Computed values

Crystal  System  Theory  Remark  Result
surface reaction CH2CHCH2(ads) + O(ads) → CH2CCH2(ads) + OH(ads) on Mo(111)  -  RPBE//rev-vdW-DF2  not checked against measurements  reaction energy (each species adsorbed separately) 0.38 eV
CH2N_ads → HCN_ads + H_ads on aluminum-terminated RuAl(100)  -  rev-vdW-DF2  not checked against measurements  reaction energy (each species adsorbed separately) 0.33 eV
the reaction CH2CO* → CHCO* + H* on Co(0001)  -  r2SCAN+rVV10//rev-vdW-DF2  not checked against measurements  reaction energy (each species adsorbed separately) -0.62 eV
amorphous SiO2 surface with an OH density of 4.1 nm⁻²  reaction [C2F3O2]* + Hf(NMe2)4 → NMe2* + [C2F3O2]Hf(NMe2)3 (Hf(NMe2)4 = tetrakis(dimethylamido)hafnium) at a full inhibitor layer of CF3COOH (bound by CF3COOH + OH* → C2O2F3* + H2O; 3.4 per nm²), less one molecule per cell,, 1.45 nm² cell  r2SCAN+rVV10  not checked against measurements; one patch of a glass that a learned potential made; the separated products may be too high; the slab has a lower form  reaction energy (from the separated reactants to the separated products) -0.83 eV